DFT results

| Formula | System | Method | Remark | Result |
|---|---|---|---|---|
| silicon monovacancy near the interface of Al₂O₃ with the (001) face of silicon | 3.0 Å into the Si from interface 2, the lower (001) face of Si against Al2O3, at a site bonded to 4 Si, Fermi level at the VBM of Si, against Si | hybrid DFT (HSE06) | one site in one model; not converged with the cell's size; not checked against measurements | formation energy (charge -3) 7.13 eV |
| aluminum substituting for zirconium near the interface of amorphous ZrO₂ on amorphous Al₂O₃ | 2.7 Å into the amorphous ZrO2 from interface 1, at a site bonded to 8 O, Fermi level at the VBM of amorphous ZrO2, against fcc Al and hcp Zr | hybrid DFT (HSE06) | one site in one model; not converged with the cell's size; a hybrid's energy for a metal is a doubtful reference; not checked against measurements | formation energy (charge -1) 5.67 eV |
| atomic Si adsorbed on Al/Cu-terminated θ-CuAl2(101) | - | rev-vdW-DF2 | this method missed its lab check | formation energy (against SiH4(g) and H2(g)) -0.05 eV |
| C on Hf's site near the interface of monoclinic HfO2(001) on amorphous SiO2 | 0.4 Å into the monoclinic HfO2 from interface 2, at a site bonded to 7 O, Fermi level at the VBM of monoclinic HfO2, against graphite and hcp Hf | hybrid DFT (HSE06) | one site in one model; a hybrid's energy for a metal is a doubtful reference; not checked against measurements | formation energy (charge -1) 13.14 eV |
| a-In-Zn-O (In:Zn = 2:1) containing an O_i defect | at a site where it rests at charge 0 as a peroxide ion, with O bonded to In at 2.21 Å, In at 2.27 Å, In at 2.27 Å, and O bonded to In at 2.09 Å, In at 2.36 Å, In at 2.64 Å, Fermi level at the conduction band minimum, against ½O2 | DFT (r2SCAN) | a learned potential made the glass; not checked against measurements, and a related check on crystals missed; a single hole may be bound too weakly; one site in one model; includes a lasting rearrangement of the glass | formation energy (charge -1) 0.04 eV |
| C occupying one Si site near the interface between (11-20)-oriented 4H-SiC and its SiO₂ overlayer | 0.9 Å into the 4H-SiC from interface 1, at a site bonded to 3 C + 1 O, Fermi level at the VBM of 4H-SiC, against graphite and Si | HISS | one site in one model; not checked against measurements | formation energy (charge +2) 4.76 eV; formation energy (charge +1) 4.47 eV; formation energy (charge 0) 4.54 eV; formation energy (charge -1) 8.02 eV; formation energy (charge -2) 11.95 eV |
| interstitial O near the interface of amorphous Al2O3 on amorphous InGa3Zn2O8 | 0.8 Å into the amorphous InGa3Zn2O8 from interface 1, bonded to 1 O + 1 Zn at charge +1, bonded to 1 Al + 1 Ga + 1 Zn at charge -2, Fermi level at the VBM of amorphous InGa3Zn2O8, against O2 molecules | DFT (r2SCAN) | one site in one model; includes a wider rearrangement of the stack; the defect moves or rebonds away from this site; not converged with the cell's size; its depth differs with its charge; not checked against measurements | formation energy (charge -2) 3.04 eV |
| O interstitial defect in a low-density amorphous InGaZnO₄ network (5.53 g cm⁻³) | at a site where it rests at charge 0 as a peroxide ion, with O bonded to Zn at 2.06 Å, Ga at 2.28 Å, In at 2.38 Å, and O bonded to Zn at 2.01 Å, In at 2.19 Å, Fermi level at the conduction band minimum, against ½O2 | hybrid DFT (HSE06) | a learned potential made the glass; not checked against measurements, and a related check on crystals missed; a single hole may be bound too weakly; one site in one model | formation energy (charge -1) -0.04 eV |
| an O vacancy in amorphous In-Ga-Sn oxide (In:Ga:Sn = 1:1:1) | mean over sites, Fermi level at the conduction band minimum, against ½O2 | hybrid DFT (HSE06) | a learned potential made the glass; not checked against measurements; some of its traps are shallow in r2SCAN, and may ionise in a larger cell | formation energy (charge 0) 3.08 eV |
| CH₃C(C)(CH₂)NH₂(ads) on Pt(111) | - | RPBE//rev-vdW-DF2 | the same calculation in rev-vdW-DF2 missed its lab check | formation energy (against CH4(g), NH3(g) and H2(g)) 5.21 eV |
| H adatom on C₂H₅-precovered, Al-terminated Al₃Ta(110) (4.3 C₂H₅ per nm²) | 1.4 nm² cell | RPBE//rev-vdW-DF2 | the same calculation in rev-vdW-DF2 missed its lab check on clean surfaces | formation energy (against H2(g)) -0.22 eV; change in adsorption energy from the clean surface (positive if weaker) -0.36 eV |
| Al(N(CH3)2)2 adsorbed on Al/Co-terminated CoAl(110) precovered with 14.3 Al per nm² | 0.91 nm² cell | rev-vdW-DF2 | this method missed its lab check on clean surfaces | formation energy (against Al(s), CH4(g), NH3(g) and H2(g)) 0.72 eV; change in adsorption energy from the clean surface (positive if weaker) -0.41 eV |
| O_i defect in amorphous In-Ga-Zn oxide, cation ratio In:Ga:Zn = 3:1:1 | at a site where it rests at charge 0 as a peroxide ion, with O bonded to Zn at 1.99 Å, In at 2.18 Å, and O bonded to In at 2.15 Å, In at 2.24 Å, In at 2.64 Å, Fermi level at the conduction band minimum, against ½O2 | hybrid DFT (HSE06) | a learned potential made the glass; not checked against measurements, and a related check on crystals missed; one site in one model; includes a lasting rearrangement of the glass | formation energy (charge -2) -0.35 eV |
| an Al vacancy near the interface of Si3N4 on the polar faces of Al0.25Ga0.75N | 1.4 Å into the Al0.25Ga0.75N from interface 2, the N face, (000-1), of Al0.25Ga0.75N against Si3N4, at a site bonded to 4 N, Fermi level at the VBM of Al0.25Ga0.75N, against fcc Al | hybrid DFT (HSE06) | one site in one model; includes a wider rearrangement of the stack; a broken-symmetry spin state; a hybrid's energy for a metal is a doubtful reference; not checked against measurements | formation energy (charge 0) 8.46 eV |
| interstitial H near the interfaces of the ZrO₂/SiO₂/Si(001) structure | 0.4 Å into the amorphous ZrO2 from interface 2, the first interface of SiO2 with ZrO2, bonded to 1 O at charge +1, bonded to 2 Zr at charge -1, Fermi level at the VBM of Si, against H2 molecules | HISS | one site in one model; includes a wider rearrangement of the stack; not checked against measurements | formation energy (charge +1) -0.77 eV |
| CH2NH2 adsorbed on Si/Ti-terminated Ti5Si3(0001) | - | optB88-vdW//rev-vdW-DF2 | the same calculation in rev-vdW-DF2 missed its lab check; the program warned about an electronic state | formation energy (against CH4(g), NH3(g) and H2(g)) -0.78 eV |
| Ir on IrSi(011) (b < a < c), Si-terminated and precovered with 15.3 Si adatoms/nm² | 1.57 nm² cell | optB88-vdW//rev-vdW-DF2 | the same calculation in rev-vdW-DF2 missed its lab check on clean surfaces; the surface itself rearranges; an adsorbed state may be short-lived; the layer is metastable | formation energy (against Ir(s)) -1.09 eV; change in adsorption energy from the clean surface (positive if weaker) -2.19 eV |
| atomic H adsorbed on Ni-terminated δ-Ni₂Si(100) (axes b < a < c) precovered with 6.7 I per nm² | 1.05 nm² cell | RPBE//rev-vdW-DF2 | the same calculation in rev-vdW-DF2 missed its lab check on clean surfaces | formation energy (against H2(g)) -0.02 eV; change in adsorption energy from the clean surface (positive if weaker) 0.17 eV |
| SiH₂Cl on Si-terminated NbSi₂(10-12) with 16.9 Nb atoms per nm² preadsorbed | 1.53 nm² cell | RPBE//rev-vdW-DF2 | the same calculation in rev-vdW-DF2 missed its lab check on clean surfaces; the surface itself rearranges; the layer rearranges into a lower form than its reference; an adsorbed state may be short-lived; the layer is metastable | formation energy (against SiH4(g), HCl(g) and H2(g)) -2.32 eV; change in adsorption energy from the clean surface (positive if weaker) -1.30 eV |
| CH3CHOH adsorbed on Ru(0001) precovered with 2.5 acac per nm² | 1.59 nm² cell, acac: acetylacetonate | RPBE//rev-vdW-DF2 | the same calculation in rev-vdW-DF2 missed its lab check on clean surfaces | formation energy (against CH4(g), H2O(g) and H2(g)) 2.82 eV |
| an O vacancy near the interface of HfO2 on In-terminated InP(001) | 0.3 Å into the amorphous HfO2 from interface 1, the upper cation-terminated (001) face of InP against HfO2, at a site bonded to 1 Hf + 2 In, Fermi level at the VBM of InP, against O2 molecules | HISS | one site in one model; includes a wider rearrangement of the stack; not checked against measurements | formation energy (charge +1) 1.07 eV; formation energy (charge 0) 2.01 eV |
| a-Ga-Zn-O (Ga:Zn = 1:2) containing an F_i defect | mean over 4 sites with 1 Ga + 2 Zn around the defect's anion, Fermi level at the conduction band minimum, against ½F2 | hybrid DFT (HSE06) | a learned potential made the glass; not checked against measurements | formation energy (charge -1) -3.32 eV |
| C2H5 adsorbed on Mo(110) precovered with 1.7 PhEt per nm² | 1.75 nm² cell, PhEt: ethylbenzene | optB88-vdW//rev-vdW-DF2 | the same calculation in rev-vdW-DF2 missed its lab check on clean surfaces; the search may have missed a lower arrangement of the layer | formation energy (against CH4(g) and H2(g)) 0.62 eV |
| F_O in amorphous In-Zn oxide (In:Zn = 5:1) | at an O site originally bonded to Zn at 2.07 Å, In at 2.16 Å, In at 2.19 Å, In at 2.33 Å, Fermi level at the conduction band minimum, against ½F2 and ½O2 | HSE06 (relaxed in HSE06) | a learned potential made the glass; not checked against measurements; one site in one model; includes a lasting rearrangement of the glass | formation energy (charge +1) -1.57 eV |